First-principles data

Q: What does PBEsol ΔSCF on r²SCAN+rVV10 geometries give for a C atom (bonded to 3 H and N; one of 2 alike) of intact adsorbed HNMe2 on hydroxylated wurtzite ZnO(0001), with 5.6 bridging OH per nm² (coverage 0.92 per nm²) (remark: the slab has an unscreened polarization field; the slab's own field lowers the top's lines by roughly 0.2 eV against the substrate's; a bond of the surface opens)?
A: The C 1s core-level binding energy (CLBE, from the surface's pre-adsorption vacuum level, aligned to one measured peak) is 289.63 eV.

Q: What does HSE06 ΔSCF on r²SCAN+rVV10 geometries give for a C atom (in CH3F4W; bonded to 3 H and W) of the adsorbed product of the step O-WF5* + AlMe3 → O-WMeF4* + AlMe2F (earlier: WF6 binds at O-H and loses F as HF) on α-cristobalite SiO<sub>2</sub>(101) slab with single (Q3) silanols at a coverage of 4.9 nm⁻² (adsorbate coverage of 0.61 per nm²) (remark: its lab check passed, but had no case like this; the product may have lower forms)?
A: The C 1s core-level binding energy (CLBE, from the surface's pre-adsorption vacuum level, aligned to one measured peak) is 290.01 eV.

Task: estimate the HSE06 ΔSCF on r²SCAN+rVV10 geometries result for a C atom (in C2H5S; bonded to 3 H and C) of reacted EtSH (split into C2H5S (on Y) and H (on O)) on surface-fluorinated bixbyite Y<sub>2</sub>O<sub>3</sub>(111) (3.1 F_br/nm²) (adsorbate coverage of 0.52 per nm²) (remark: its lab check passed, but had no case like this; other products may be lower).
Answer: C 1s core-level binding energy (CLBE, from the surface's pre-adsorption vacuum level, aligned to one measured peak) 289.58 eV

Q: What does HSE06 ΔSCF on r²SCAN+rVV10 geometries give for a C atom (bonded to 3 H and C; 2.3 Å above the adsorbate-free surface's top heavy atom) of intact adsorbed SiH2(NEt2)2 on clean β-Si<sub>3</sub>N<sub>4</sub>(0001) slab (adsorbate coverage of 0.67 per nm²) (remark: its lab check passed, but had no case like this; the surface is metastable, as it has a lower form; partly dissociated, with a bond stretched by over 18%; at best metastable, as a reacted form is lower)?
A: The C 1s core-level binding energy (CLBE, from the surface's pre-adsorption vacuum level, aligned to one measured peak) is 289.92 eV.

Task: estimate the PBEsol ΔSCF on r²SCAN+rVV10 geometries result for a C atom (in a molecule with no bond to the surface; bonded to 2 H and 2 C; one of 4 alike) of intact adsorbed HexSH on Ru(0001) slab with H adatoms in threefold fcc sites at full monolayer coverage (adsorbate coverage of 0.99 per nm²) (remark: its lab check passed, but had no case like this; the hole is probably overscreened in this small cell).
Answer: binding energy of the C 1s photoemission line (zero at the Fermi level, calibrated using one measured line) 284.26 eV

Task: estimate the PBEsol ΔSCF on r²SCAN+rVV10 geometries result for a C atom (bonded to 3 H and C; one of 8 alike) of intact adsorbed Hf(OiPr)4 on clean Mo(110) surface (adsorbate coverage of 0.65 per nm²) (remark: its lab check passed, but had no case like this).
Answer: binding energy of the C 1s photoemission line (zero at the Fermi level, calibrated using one measured line) 284.80 eV

Task: estimate the RPBE ΔSCF on r²SCAN+rVV10 geometries result for a C atom (bonded to H and 2 C, and to W of the surface; C-C 1.49 to 1.50 Å, C-surface W 2.36 Å) of intact adsorbed RuCp2 on bare W(110) (coverage 0.88 per nm²) (remark: its lab check passed, but had no case like this; partly dissociated, with a bond stretched by over 18%).
Answer: binding energy of the C 1s photoemission line (zero at the Fermi level, calibrated using one measured line) 284.32 eV

Task: estimate the r²SCAN ΔSCF on r²SCAN+rVV10 geometries result for a C atom (in CHO2; bonded to H and 2 O) of reacted HCOOH (split into CHO2 (on Ga) and H (on O)) on hydroxylated β-Ga<sub>2</sub>O<sub>3</sub>(010) surface with 5.8 terminal and 5.8 bridging OH groups per nm² (adsorbate coverage of 0.73 per nm²) (remark: its lab check passed, but had no case like this; other products may be lower; less sure, as electrons probably drifted into a level that the hole pulls down).
Answer: C 1s core-level binding energy (CLBE, from the surface's pre-adsorption vacuum level, aligned to one measured peak) 293.78 eV

Task: estimate the HSE06 ΔSCF on r²SCAN+rVV10 geometries result for a C atom (in C9H17N2Zr; bonded to H, 2 C and Zr; one of 5 alike) of the adsorbed product of the step ZrCp(NMe2)3 → Zr(C5H5)(NMe2)2* + NMe2* on clean m-HfO<sub>2</sub>(-111) (adsorbate coverage of 0.76 per nm²) (remark: its lab check passed, but had no case like this; the product may have lower forms).
Answer: C 1s core-level binding energy (CLBE, from the surface's pre-adsorption vacuum level, aligned to one measured peak) 290.32 eV

Task: estimate the PBEsol ΔSCF on r²SCAN+rVV10 geometries result for a C atom (bonded to H and 2 C) of intact adsorbed pyrrole on clean (101) face of TiO<sub>2</sub> in the anatase structure (adsorbate coverage of 0.86 per nm²).
Answer: C 1s core-level binding energy (CLBE, from the surface's pre-adsorption vacuum level, aligned to one measured peak) 289.50 eV

Q: What does RPBE ΔSCF on r²SCAN+rVV10 geometries give for a C atom (in CO; bonded to O, and to Al of the surface) of the adsorbed product of the step W(CO)6 → W(CO)5* + CO* on clean Al(111) surface (adsorbate coverage of 0.91 per nm²) (remark: its lab check passed, but had no case like this; the product may have lower forms)?
A: The binding energy of the C 1s photoemission line (zero at the Fermi level, calibrated using one measured line) is 285.63 eV.

Q: What does PBEsol ΔSCF on r²SCAN+rVV10 geometries give for a C atom (in C5H2F6O2; bonded to 3 F and C; C-F 1.33 to 1.36 Å, C-C 1.54 Å) of reacted hexafluoroacetylacetone (enol) (inserted into a surface Si-Si bond) on F/Si(100)-(2×1) (1 ML, one F per dimer atom) (adsorbate coverage of 0.85 per nm²) (remark: its lab check passed, but had no case like this; other products may be lower)?
A: The C 1s core-level binding energy (CLBE, from the surface's pre-adsorption vacuum level, aligned to one measured peak) is 297.55 eV.